{"compound": "Hf2SnS2Se4", "space_group": "P3m1, trigonal", "method": "PET-OMAD-S+D3(BJ) (machine-learned potential)", "remark": "without LO-TO splitting", "highest zone-center phonon frequency [cm-1]": 329}
{"compound": "Y2MnRe3Al4C2", "space_group": "Fmmm, orthorhombic", "method": "DFT-r2SCAN", "remark": "without LO-TO splitting", "highest zone-center phonon frequency [cm-1]": 808}
{"compound": "magnesium indium selenide", "space_group": "P-42m, tetragonal", "method": "DFT-PBEsol", "remark": "without LO-TO splitting", "highest zone-center phonon frequency [cm-1]": 292}
{"compound": "Ti4AsSbBi2", "space_group": "P2/m, monoclinic", "method": "PET-MAD-S 1.6 (machine-learned potential)", "remark": "without LO-TO splitting", "highest zone-center phonon frequency [cm-1]": 280}